Simulation summary

crystal & space group & case & method & remark & result \\
\hline
hafnium monocarbide & Fm3̄m & vacancy-assisted Si migration, replacing hafnium, with a hafnium-site vacancy as its partner & PBEsol on r2SCAN geometries & the same calculation in r2SCAN missed its lab check; a lower path may be missing & activation energy of diffusion at a fixed vacancy concentration 2.30 eV \\
am-HfO₂ with a surface F concentration of 6.7 at./nm² & - & surface Hf atom (bonded to 5 O and F, and to Cl of the adsorbate; 3.3 Å below the adsorbate-free surface's top heavy atom) beside intact adsorbed AlMe2Cl, areal coverage of 0.84 per square nanometer & HSE06 ΔSCF on r2SCAN+rVV10 geometries & its lab check passed, but had no case like this; one small patch, and a learned potential made the glass; the surface is metastable, as it has a lower form; less sure for a transition metal in a compound & Hf 4f7/2 chemical shift referenced to the substrate's own Hf 4f7/2 line 0.86 eV \\
nickel monosilicide & Pnma & freestanding 3-nm-thick (010)-oriented thin film, 18 layers of atoms, upper face decorated with ordered nitrogen adatoms at an areal density of 3.5 nm⁻² & RPBE on rescaled r2SCAN geometries & not checked against measurements & surface binding energy per adsorbed N atom with respect to ½ N₂ (negative if favourable, not ZPE-corrected) -0.60 eV \\
reaction Ta(N(CH3)2)5(g) + (CH3)2NNH2(g) → TaN(s) + 4 HN(CH3)2(g) + 2 CH3NCH2(g) & - & - & RPBE//rev-vdW-DF2 & this method missed its lab check, putting depositions too far uphill & electronic reaction energy ΔEr -1.10 eV; thermodynamic driving force as ΔG of reaction at 200 °C, each gas at 1 bar -4.46 eV; thermodynamic driving force as ΔG of reaction at 300 °C, each gas at 1 bar -5.11 eV; thermodynamic driving force as ΔG of reaction at 400 °C, each gas at 1 bar -5.76 eV \\
vapor-phase conversion of MoBr₄ into MoH(OH)Br₄ via H₂O oxidative addition & - & - & PBE0-D3(BJ)//ωB97X-D3(BJ) & the same calculation in ωB97M-V missed its lab check on activation energies; a lower saddle may exist & activation enthalpy at 298 K relative to the separated reactants on the singlet surface 201.6 kJ mol⁻¹ \\
Zr in place of one Ru atom in the top plane of the Al/Ru-terminated RuAl(110) surface & - & - & BEEF-vdW on rescaled rev-vdW-DF2 geometries & the same calculation in rev-vdW-DF2 missed its lab check on pure metals & substitutional energy of Zr at the Ru site (μ_Zr and μ_Ru from the pure solids) -0.56 eV; segregation energy relative to the equivalent site 4.2 Å below the surface (negative if this site is favored) -0.91 eV \\
F-bearing amorphous SiO₂, rearranged & - & one impact of a neutral 50 eV Ar atom, tilted 30° from normal incidence, impact parameter 1.24 Å relative to O 2.6 Å under the top and 1.90 Å relative to Si 4.0 Å under the top, 0 K, at the instant of greatest force acting on the projectile & r2SCAN molecular dynamics & one trajectory, not a mean; a learned potential made the glass & force acting on the projectile 21.9 eV/Å; rNN(projectile–O) 1.69 Å; projectile's kinetic energy 39.39 eV \\
In-Ga-O in the amorphous phase (In:Ga at. ratio 1:2) & - & O atom (bonded to 4 In; 3.44 Å from the defect) at an O vacancy (charge +2; the missing O was bonded to 2 In and 1 Ga; nearest metals In at 2.2 Å, In at 2.3 Å, Ga at 2.8 Å, Ga at 3.3 Å and Ga at 3.5 Å) & r²SCAN & not checked against measurements; a learned potential made the glass; includes a lasting rearrangement of the glass; without the cell's charged background, about 0.2 eV higher per unit of positive charge; with the core hole its sign may differ & initial-state O 1s core-level binding energy shift relative to the O average in the defect-free film 0.47 eV; initial-state O 1s core-level binding energy shift relative to the same atom in the defect-free structure 0.10 eV \\
Co(CO)₃(NO)* → Co(CO)₂(NO)* + CO* step on a mixed Al/Co-terminated CoAl(110) slab carrying 2.2 co-adsorbed CH₃CH(CH₂)CH₃ per nm² & - & supercell area of 0.91 nm² & harmonic transition-state theory on rev-vdW-DF2 & this method missed its lab check on clean surfaces' barriers; an adsorbed state may be short-lived; it may split as it lands; the saddle is mainly another motion than the bond's breaking; may be too fast, as any rise to the separated fragments isn't counted & log₁₀ of the forward rate constant kf (s⁻¹) at 200 °C 12.6; log₁₀ of the forward rate constant kf (s⁻¹) at 300 °C 12.6; log₁₀ of the forward rate constant kf (s⁻¹) at 400 °C 12.7 \\
adsorbate-free Ru (0001) facet & - & C atom (bonded to 3 H and C; one of 8 alike) of intact adsorbed Ti(OiPr)4, areal coverage of 0.63 per square nanometer & r2SCAN+rVV10 & - & shortest C–H bond length 1.09 Å; longest C–H bond length 1.10 Å; internuclear distance of the carbon-carbon bond 1.51 Å; height relative to the topmost heavy atom of the surface before adsorption 3.7 Å \\
monoclinic zirconium dioxide & - & substitutional Tc impurity at the Zr site (Tc_Zr), charge +2, spin 1/2, about C1 symmetry, nucleus: O with 1 Tc at 1.81 Å and 2 Zr at 2.27 to 2.28 Å, 1.81 Å from the atom with the most spin & PBEsol on HSE06 geometries & - & ¹⁷O Fermi contact term 1.06 MHz; anisotropic ¹⁷O hyperfine coupling constant b (A∥ = a + 2b) -11.6 MHz; ¹⁷O CQ 4.56 MHz; integrated spin magnetization in the atom's Voronoi volume 0.055 electrons \\
adsorbate-free bixbyite In₂O₃(111) & - & etch step CF3I(g) → CF3 (on 1 O) + I (on 3 In) (CF3I breaking its C-I bond), cell area 1.78 nm² & HSE06-D3(BJ)//r2SCAN+rVV10 & - & theoretical HOMO–LUMO gap of the thin slab before the step, including surface states 2.35 eV; vacuum-referenced highest occupied eigenvalue of the slab prior to the step -7.22 eV; vacuum-aligned LUMO level of the starting slab -4.87 eV; theoretical E_gap (thin slab, incl. surface states, TS) 2.20 eV; theoretical thin-slab band gap including surface states with the products adsorbed 2.40 eV \\
MeOH adsorbed on bare tetragonal SrTiO3(001), SrO-ended & - & coverage 0.83 per nm², reacted: split into CH3O (on Sr) and H (on O), 1 O-H bond opened & HSE06-D3//r2SCAN+rVV10 & not checked against measurements; the real surface's reconstruction is left out & reaction energy for chemisorption from the gas, with reaction at the surface (negative = exothermic) -1.58 eV \\
wurtzite AlN & P63mc & Si on Al's site next to Ti on Al's site, in its lowest form at each charge & HSE & a charge isn't stable at this strain; not checked against measurements & (0/-1) charge transition level above the VBM at +2% biaxial strain in the (001) plane 5.251 eV \\
wurtzite gallium(III) nitride & - & pair made of a substitutional In impurity at the Ga site and the H interstitial (In_Ga–Hᵢ), charge +1, atom: Ga with 4 N at 1.91 to 2.04 Å, 2.1 Å from the defect & r2SCAN ΔSCF & such values missed their lab check, which had only other elements & Ga 2p core-level shift relative to the perfect crystal 0.75 eV; initial-state contribution to the Ga 2p core-level shift relative to the perfect crystal 0.77 eV; final-state contribution to the Ga 2p core-level shift relative to the perfect crystal -0.02 eV \\
gaseous Co(acac)(CO) & - & name: (acetylacetonato)(carbonyl)cobalt & ωB97M-V//ωB97X-D3(BJ) & - & energy of the optimised cation relative to the vertically ionised molecule -0.66 eV \\
diamond(111), with one H on each top C atom & - & etch step (*C)3CH + F(g) → (*C)3C• + HF(g) (F• taking H), 0.88 nm² cell & HSE06-D3(BJ)//r2SCAN+rVV10 with a CCSD(T) cluster correction & this method missed its lab check on barriers; no saddle was found; semilocal DFT tends to lower or remove radicals' barriers & effective activation energy Ea,eff (largest uphill climb from any state to a later one, desorption included) 0.34 eV \\
titanium disilicide & Fddd & random substitution of silicon by tin, 4% of Si sites, equivalent to 2.9 per 100 total lattice sites & GGA-PBEsol & - & atomic RMSD from ideal lattice sites 0.06 Å; maximum principal strain across cells, referenced to the volume-matched perfect crystal, with an uncertainty of up to 2 percentage points 0.2 % \\
SiHMe3 adsorbed on fluorinated rutile SnO2(110), with 4.7 terminal F and 4.7 bridging F per nm² & - & coverage 0.78 per nm², reacted: split into SiC2H6 (on F) and CH4 (unbound), 1 Si-H and 1 Si-C bonds opened and 1 C-H bond formed & rev-vdW-DF2//r2SCAN+rVV10 & not checked against measurements; electrons probably enter the slab's conduction band, so it's sensitive to the cell and method; depends on the slab's thickness; other products may be lower & reaction energy for chemisorption from the gas, with reaction at the surface (negative = exothermic) -3.47 eV \\
diamond-cubic Ge & Fd-3m & Nb on Ge's site, in its lowest form at each charge & HSE & - & relaxation volume of the defect with charge -1, electron chemical potential at the VBM 10.6 Å3; relaxation volume for q = -1, EF at the CBM 2.5 Å3; slope of defect formation energy vs. (001) biaxial tensile strain, charge state -1, Fermi level at VBM -62 meV/%; rate of change of formation energy with axial tensile strain, stress applied along [110] only, charge -1, electron chemical potential at the valence band maximum -30 meV/% \\
4H-silicon carbide & - & pair made of a C antisite on the Si site and a substitutional N impurity at the C site (C_Si–N_C), 4H polytype, charge state 0, point group Cs & PBEsol at r2SCAN's lattice & - & mean separation of the defect's carbon atom from 3 neighbouring carbon atoms 1.554 Å; mean separation of the defect's nitrogen atom from 3 neighbouring silicon atoms 1.776 Å \\
ligand redistribution GaF₃(g) + SiCl(CH₃)₃(g) → GaClF₂(g) + SiF(CH₃)₃(g) & - & - & ωB97X-D3(BJ) & - & entropy of reaction at 298 K and 1 bar 10.2 J/(mol K); ZPE correction to ΔH_rxn 0.1 kJ mol⁻¹ \\
WSi2 & I4/mmm & interstitial H, most stable site, H next to 2 Si and 2 W, H taken from H2 gas & RPBE on rescaled r2SCAN geometries & not checked against measurements & energy of solution ΔE_sol (ZPE not included) 1.52 eV; zero-point-corrected dissolution energy (zero-point term from r²SCAN) 1.60 eV \\
In-Ga-O in the amorphous phase (In:Ga at. ratio 2:1) & - & O atom (neighbours Ga at 1.91 Å (which has 6 O), In at 2.06 Å (5 O), In at 2.12 Å (6 O)), defect-free, melt-quenched sample 5, broadened by 1 eV, energy scale aligned to the experimental peak of ZnO & LAK with a full core hole on r2SCAN geometries & not checked against measurements; a learned potential made the glass & σ_peak (O K-edge absorption, 1st of 4 peaks) 0.83 Mb; oxygen K-edge photoabsorption cross section at peak 2 of 4 0.72 Mb; oxygen K-edge X-ray absorption cross section at peak 3 of 4 0.73 Mb; O K-edge XAS peak cross-section (peak 4 of 4) 0.36 Mb \\
gaseous Fe(CO)4(NMe3) & - & name: tetracarbonyl(trimethylamine)iron & ωB97M-V without VV10//ωB97X-D3(BJ) & - & μ 4.81 D \\
reaction Ni(tmeda)Cl2* → Ni(CH3N(CH2)CH2CH2N(CH3)CH3)Cl2* + H* on Al/Ni-terminated NiAl(110) precovered with 7.3 CH3 per nm² & - & 1.64 nm² cell, tmeda: tetramethylethylenediamine & RPBE//rev-vdW-DF2 & may be bound too weakly, as this method favours another spin; further bonds break past the saddle; the reactant is unbound in this method, so this means little & Ea from the adsorbed reactant 1.44 eV \\
the gas-phase ligand exchange GeH4 + Al(C2H5)3 → GeH3CH2CH3 + AlH(C2H5)2 & - & - & r2SCAN-D4//ωB97X-D3(BJ) & not checked against measurements & heat of reaction ΔH at 298 K 10.7 kJ mol⁻¹ \\
PZO & Pbam & substitutional Co impurity at the Zr site (Co_Zr) & r2SCAN with HSE06 band edges & less sure for a partly filled d or f shell; the host's gap is unsure; this method missed its lab check & (+1/+6) CTL above the VBM 0.48 eV; (+1/+6) CTL below the CBM 3.38 eV; (-2/-1) CTL above the VBM 1.62 eV; (-2/-1) CTL below the CBM 2.24 eV; (-5/-2) CTL above the VBM 3.55 eV; (-5/-2) CTL below the CBM 0.31 eV \\
solution-phase oxidation of the Ge-Ge linkage of Ge(OH)₃-GeH₃ (a molecular cluster representing germanium) by H₂O₂ together with HCl in water & - & 1 mol dm⁻³ preassociated etchant, 3 further water molecules treated explicitly, oxidation in more than one elementary step & LC-ωPBE-D3(BJ)/SMD//B3LYP-D4 & this method missed its lab check & Gibbs free energy of the reactant complex relative to the separated reactants at 25 °C 16.7 kJ mol⁻¹; Gibbs free energy of the first transition state (Ge-Cl bond formation and Ge-Ge bond cleavage) relative to the separated reactants at 25 °C 61.7 kJ mol⁻¹; Gibbs free energy of the intermediate (bond cleaved, nothing in its place) relative to the separated reactants at 25 °C 56.0 kJ mol⁻¹; Gibbs energy of the second transition state relative to the separated reactants (2 Ge-O bonds form, Ge-Cl breaks and O-O breaks, 25 °C) 156.7 kJ/mol; ΔG(separated reactants → product complex) at 25 °C -360.6 kJ mol⁻¹ \\
a bilayer of MoSSe (S-Mo-Se from the bottom) on MoSSe (Se-Mo-S from the bottom) sliding from AbA BcB to AbA CaC stacking & - & under a vertical pressure of 2 GPa, sites lettered from the bottom, anions in capitals & HSE06-D3(BJ) on r2SCAN+rVV10 geometries & not checked against measurements & change in the electrostatic potential discontinuity, top-side minus bottom-side vacuum 181.1 mV; switchable 2D sheet polarization (half the size of the change in dipole per area normal to the plane) 0.802 pC/m \\
2H-molybdenum disulphide & - & pair made of a substitutional C impurity at the S site and a substitutional Re impurity at the Mo site (C_S–Re_Mo), 2H polytype, lattice fixed to experiment, defect charge +1, point group Cs & GGA-PBEsol & - & bond length r(C–Re) in the defect centre 2.003 Å \\
decomposition of adsorbed Rh(Me-amd)(CO)₂ into Rh(CH₃NC(CH₃)NCH₂)(CO)₂* plus H* on rhodium ((111) facet) preloaded with 6.4 CH₃ per square nanometre & - & 1.57 nm² cell, Me-amd: N,N'-dimethylacetamidinate & rev-vdW-DF2 & this method missed its lab check on clean surfaces' barriers & Ea from the adsorbed reactant 0.94 eV; TS energy shift, covered minus clean surface, gas-referenced 1.30 eV \\